{"formula": "amorphous In-Zn-O with In:Zn = 1:1", "case": "O atom (bonded to 2 In and 1 Zn at 1.98 to 2.16 Å), defect-free, quenched sample 2", "xc": "r2SCAN meta-GGA", "remark": "such values missed their lab check; a learned potential made the glass", "quadrupole coupling C_Q of ¹⁷O [MHz]": 3.82, "field-gradient asymmetry η": 0.62}
{"formula": "amorphous mixed oxide of indium, gallium and zinc in the atomic proportions 4:2:3", "case": "O atom (bonded to 1 In and 2 Ga; 3.75 Å from the defect) at an O vacancy holding one H (charge +1; as H on metal; the missing O was bonded to 3 In; nearest metals In at 2.0 Å, In at 2.2 Å, In at 2.2 Å, Ga at 3.0 Å and Zn at 3.1 Å)", "xc": "HSE06 on r2SCAN geometries", "remark": "such values missed their lab check; a learned potential made the glass", "quadrupole coupling C_Q of ¹⁷O [MHz]": 4.81}
{"formula": "Sn(NMe2)4 adsorbed on bare CoSi2(111), ending in a Si-Co-Si trilayer", "case": "coverage 0.91 per nm², reacted: split into SnC6H18N3 (on Co and Si) and C2H6N (on Si), 1 Sn-N bond opened", "xc": "r2SCAN+rVV10", "remark": "not checked against measurements; other products may be lower", "reactive adsorption energy from the gas (negative if exothermic) [eV]": -4.80}
{"formula": "elementary step CH₂NH* + * → CHNH* + H* on Mo₃Si(110) with Si termination", "xc": "rev-vdW-DF2", "remark": "not checked against measurements", "reaction energy (each species adsorbed separately) [eV]": 0.45}
{"formula": "aqueous conversion of [ZrF2(OH)2(H2O)2] (distorted octahedral, singlet) to [ZrF2(OH)2(H2O)3] (pentagonal bipyramidal, singlet)", "case": "balanced by liquid water", "xc": "ωB97M-V/SMD//B3LYP-D4 with no outer waters", "remark": "not checked against measurements", "standard Gibbs energy change at 25 °C [kJ/mol]": 24.1}
{"formula": "gaseous TeOF3", "case": "name: trifluorooxotellurium", "xc": "r2SCAN-D4//ωB97X-D3(BJ)", "remark": "not checked against measurements; a ground state's spin is unsure", "adiabatic ionization energy [eV]": 11.15}
{"formula": "pseudomorphic Au on Ta(110)", "case": "1 monolayer", "xc": "r2SCAN+rVV10", "work function [eV]": 4.33, "shortest distance from the first layer to substrate Ta [Å]": 2.78, "Bader charge per atom of the first layer [e]": -0.47, "magnitude of the top layer's Hirshfeld spin moment per atom [μB]": 0.00, "top layer's d-band centre relative to the Fermi level [eV]": -4.52}
{"formula": "dissociation of an isolated MoCl₂Br molecule into MoCl₂ and Br⁻ upon capture of a free electron", "xc": "ωB97M-V//ωB97X-D3(BJ)", "remark": "not checked against measurements", "thermochemical threshold energy at 0 K [eV]": 0.00}
{"formula": "polar o-phase (Pca21) HfO₂ (011) film with 12 layers of metal ions and vacuum on both sides", "case": "polar axis c, with 3 H2O taken up on each face and 1 × (H⁺ taken off on the positive face and H⁺ added on the negative face) per 37 Å² cell", "xc": "r2SCAN+rVV10", "remark": "not checked against measurements", "mean bond length of O bound to 3 cations (at the polarization's positive face) [Å]": 2.10, "mean Bader charge of O bound to 3 cations (at the polarization's positive face) [e]": -1.31, "mean bond length of OH bound to 1 cation (at the polarization's positive face) [Å]": 2.06, "mean Bader charge of OH bound to 1 cation (at the polarization's positive face) [e]": -0.68, "mean bond length of OH bound to 2 cations (at the polarization's positive face) [Å]": 2.15, "mean Bader charge of OH bound to 2 cations (at the polarization's positive face) [e]": -0.69}
{"formula": "bare (100) face of TiC", "case": "reaction MoO2Cl2 → MoO2Cl* + Cl*, 1.21 nm² cell", "xc": "RPBE//r2SCAN+rVV10", "remark": "not checked against measurements", "reaction energy (from the separated reactants to the adsorbed products) [eV]": -0.88}
{"formula": "pristine Cu(111)", "case": "one impact of a neutral 15 eV Ar atom, incident along the normal, aimed at a point 0.1 Å from the middle of the widest gap between the top atoms, on a line that passes 1.36 Å from Cu at the top and 1.47 Å from Cu at the top, slab at 0 K, at the moment of the greatest force on the projectile", "xc": "PBEsol on r2SCAN geometries", "remark": "not checked against measurements; one trajectory, not a mean", "potential energy (relative to the slab at rest and the projectile far away) [eV]": 8.67}
{"formula": "amorphous mixed oxide of indium, gallium and zinc in the atomic proportions 2:1:1", "case": "O atom (neighbours Ga at 1.85 Å (which has 4 O), In at 2.10 Å (5 O), In at 2.17 Å (5 O); 2.63 Å from the defect) at an O vacancy holding one H (charge +1; as H on metal; the missing O was bonded to 2 In and 2 Zn; nearest metals Zn at 1.8 Å, Zn at 2.0 Å, In at 2.3 Å, In at 2.6 Å and Ga at 3.4 Å)", "xc": "LAK ΔSCF on r2SCAN geometries", "remark": "not checked against measurements; a learned potential made the glass; without the cell's charged background, about 0.2 eV higher per unit of positive charge", "core-level O 1s binding-energy shift (relative to its element's mean in the defect-free film) [eV]": 0.66}